First-principles data

1. AlPt₂Y (R-3m, no. 166), (11-20) slab, 4.3 Å film: HSEsol (remark: doubtful: it includes the strain energy of another functional's geometry) surface energy 1.60 J/m²
2. CdZn3S4 (R3m), (11-20) surface, 9.6 Å film: PBEsol surface energy 0.42 J/m²
3. MoTa₆ (R-3, no. 148), (10-10) slab, 10.5 Å film: PET-OMAD-S (machine-learned potential) surface energy 2.82 J/m²
4. ZrRhGe (Pnma), (010) surface, 4.0 Å film: PBEsol surface energy 2.11 J/m²
5. RhHf₅Sb₂ (I4/mcm, no. 140), (101) slab, 12.2 Å film: SOGGA (remark: doubtful: it includes the strain energy of another functional's geometry) surface energy 1.82 J/m²
6. TiGeO₄ (C2/m, no. 12), (110) slab, 7.0 Å film: MACE-MPA-0 (machine-learned potential) surface energy 0.52 J/m²
7. InCo₂Y (Pmma, no. 51), (001) slab, 7.1 Å film: PBEsol surface energy 0.91 J/m²
8. CuAuYMg (F-43m, no. 216), (110) slab, 4.7 Å film: SevenNet-0 (machine-learned potential) surface energy 0.77 J/m²
9. ordered In₀.₅Ga₀.₅S₀.₂₅Te₀.₇₅ (R3m, no. 160), (11-20) slab, 8.3 Å film: AM05 (remark: doubtful: it includes the strain energy of another functional's geometry) surface energy 0.18 J/m²
10. RhIrW₂ (I4/mmm, no. 139), (100) slab, 3.9 Å film: HSE06 (remark: doubtful: it includes the strain energy of another functional's geometry) surface energy 3.33 J/m²
11. Sn₂AuNi (Pmmn, no. 59), (100) slab, 5.8 Å film: PBEsol surface energy 0.82 J/m²
12. L12 Pt₃Cr (Pm-3m, no. 221), (111) slab, 6.7 Å film: SevenNet-0 (machine-learned potential) surface energy 1.38 J/m²
13. Ir3InAl2 (P4/mmm), (110) surface, 6.3 Å film: HSE06 (remark: doubtful: it includes the strain energy of another functional's geometry) surface energy 2.16 J/m²
14. Nb5Pd4As4 (I4/m), (110) surface, 14.8 Å film: HSE06 (remark: doubtful: it includes the strain energy of another functional's geometry) surface energy 1.37 J/m²
15. NiMn₂Cr (P4/mmm, no. 123), (110) slab, 4.1 Å film: r²SCAN (remark: doubtful: it includes the strain energy of another functional's geometry) surface energy 1.80 J/m²
16. BiY₃Te₂ (C2/m, no. 12), (100) slab, 12.3 Å film: PBEsol surface energy 0.44 J/m²